Computed values

w-AlN | r2SCAN | electronic contribution to the dielectric constant 4.20 | lowest Γ-point optical vibrational wavenumber 250 cm-1 | highest phonon frequency at Γ with the non-analytical term correction 924 cm-1 [lab value: electronic permittivity = 4.6]
Gd$_{2}$CuTiO$_{6}$ (P2$_{1}$/c) | HSE06, on the structure from r2SCAN+U | electronic contribution to the dielectric constant 4.85
MgCdO2 (R-3m) | r2SCANh | electronic contribution to the dielectric constant 3.96 | lowest Γ-point optical vibrational wavenumber 165 cm-1 | highest phonon frequency at Γ with the non-analytical term correction 615 cm-1
MgCl$_{2}$ (Fd$\bar{3}$m) | PBE0 | electronic contribution to the dielectric constant 2.65 | lowest Γ-point optical vibrational wavenumber 94 cm-1 | highest phonon frequency at Γ with the non-analytical term correction 383 cm-1
ordered InAs$_{0.75}$P$_{0.25}$ (Pmm2) | r2SCAN | electronic contribution to the dielectric constant 12.07
SiO$_{2}$ (P6$_{1}$) | r2SCAN | electronic contribution to the dielectric constant 2.13 | lowest Γ-point optical vibrational wavenumber 21 cm-1 | highest phonon frequency at Γ with the non-analytical term correction 1294 cm-1 [lab value: SiO2 (phase not stated): electronic permittivity = 2.3 (from n squared)]
Bi$_{4}$Sb$_{2}$O$_{9}$ (Aem2) | r2SCAN | electronic contribution to the dielectric constant 6.07
KYSnS$_{4}$ (P$\bar{1}$) | HSEsol | electronic contribution to the dielectric constant 4.52 | lowest Γ-point optical vibrational wavenumber 64 cm-1 | highest phonon frequency at Γ with the non-analytical term correction 345 cm-1
LaLuTi2O5S2 (I4mm) | r2SCAN | electronic contribution to the dielectric constant 6.26 | lowest Γ-point optical vibrational wavenumber 60 cm-1 | highest phonon frequency at Γ with the non-analytical term correction 1024 cm-1
Ge15Si3Se28S8 (P222) | HSEsol | electronic contribution to the dielectric constant 3.58
Cs$_{3}$ScSi$_{2}$O$_{6}$F$_{2}$ (P$\bar{3}$m1) | r2SCAN | electronic contribution to the dielectric constant 2.86 | lowest Γ-point optical vibrational wavenumber 51 cm-1 | highest phonon frequency at Γ with the non-analytical term correction 1050 cm-1
NaAu (Fm$\bar{3}$m) | HSE06 | electronic contribution to the dielectric constant 7.72 | lowest Γ-point optical vibrational wavenumber 136 cm-1 | highest phonon frequency at Γ with the non-analytical term correction 165 cm-1
Bi$_{17}$W$_{3}$O$_{33}$ (P1) | HSE06, on the structure from r2SCAN+U | electronic contribution to the dielectric constant 5.85
CaSnTe$_{2}$ (Pm) | r2SCAN | electronic contribution to the dielectric constant 20.48
GaO(OH) (R3m) | r2SCAN | electronic contribution to the dielectric constant 3.28 | lowest Γ-point optical vibrational wavenumber 295 cm-1 | highest phonon frequency at Γ with the non-analytical term correction 3015 cm-1 | average polar-mode frequency ⟨ω⟩ 365 cm-1
Cr$_{2}$MoO$_{6}$ (P4$_{2}$/mnm) | HSE06, on the structure from r2SCAN+U | electronic contribution to the dielectric constant 6.50